Simulation summary

Calculations on germanium disulfide [P2₁/c, no. 14] (at the lattice parameters of SiS₂) with DFT-LDA yield a mean electron mass of 0.86 electron masses.

With rVV10, we obtain for C9H4Cl3IO [P-1] (remark: doubtful) a mean electron mass of 2.28 electron masses.